First-principles data

Formula  Symmetry  Functional  Remark  Mean altermagnetic splitting in HSE06 [eV]
libethenite (copper hydroxyphosphate)  -  a test of r2SCAN's magnetic order (no splitting calculated)  -  0.000
tetragonal F6Ni2Pd  P4_2/mnm  a study of an altermagnet's splitting in HSE06 (with r2SCAN's k-mesh correction)  -  0.039
tetragonal FeO4Os  I4_1md  a study of an altermagnet's splitting in HSE06 (with r2SCAN+U's k-mesh correction)  from a coarse k-mesh  0.167
monoclinic La2Ni2O5  C2/c  a study of an altermagnet's splitting in HSE06 (with r2SCAN+U's k-mesh correction)  -  0.028
MnTaO3F  P41  a study of an altermagnet's splitting in HSE06 (with r2SCAN+U's k-mesh correction)  from a coarse k-mesh  0.078
rhombohedral CdMnTe2  R3m  a test of r2SCAN+rVV10's magnetic order (no splitting calculated)  -  0.000
FeNF3  R-3m  a test of r2SCAN+U's magnetic order (no splitting calculated)  -  0.000
Mn2OCl2  I4/mmm  a study of an altermagnet's splitting in HSE06 (with r2SCAN+U+rVV10's k-mesh correction)  -  0.609
orthorhombic Ba2CrO4  Cmce  a study of an altermagnet's splitting in HSE06 (with r2SCAN+U's k-mesh correction)  from a coarse k-mesh  0.052
Mn2GeO6  P42/mnm  a test of r2SCAN+U's magnetic order (no splitting calculated)  -  0.000
CaCrO(AsO4)  C2/c  a test of r2SCAN+U's magnetic order (no splitting calculated)  -  0.000
monoclinic cesium chromium trichloride (CsCrCl3)  C2/c  a test of r2SCAN+U+rVV10's magnetic order (no splitting calculated)  -  0.000
monoclinic Ni5O8  C2/c  a test of r2SCAN+U's magnetic order (no splitting calculated)  -  0.000
norbergite-type BFe3O6  -  a study of an altermagnet's splitting in HSE06 (with r2SCAN+U's k-mesh correction)  from a coarse k-mesh  0.024
monoclinic CuFeO5V  C2/c  a study of an altermagnet's splitting in HSE06 (with r2SCAN+U's k-mesh correction)  from a coarse k-mesh  0.063
orthorhombic Mn3S2Se  Immm  a test of r2SCAN's magnetic order (no splitting calculated)  -  0.000
monoclinic silver(II) oxide  -  a test of r2SCAN's magnetic order (no splitting calculated)  -  0.000
monoclinic FeLu2MnO6  P2_1/c  a test of r2SCAN+U's magnetic order (no splitting calculated)  -  0.000
orthorhombic Cs4F10Ni3  Cmce  a test of r2SCAN+U's magnetic order (no splitting calculated)  -  0.000
tetragonal F5LaOV2  P4/mmm  a study of an altermagnet's splitting in HSE06 (with r2SCAN+U's k-mesh correction)  from a coarse k-mesh  0.307
tetragonal palladium trifluoride (PdF3)  P4_2nm  a test of r2SCAN's magnetic order (no splitting calculated)  -  0.000
cubic Ba2H6V  Fm-3m  a test of r2SCAN's magnetic order (no splitting calculated)  -  0.000
CaCrF4  I4/mcm  a test of r2SCAN+U's magnetic order (no splitting calculated)  -  0.000
orthorhombic CoLi2S2  I2_12_12_1  a study of an altermagnet's splitting in HSE06 (with PBEsol's k-mesh correction)  from a coarse k-mesh  0.036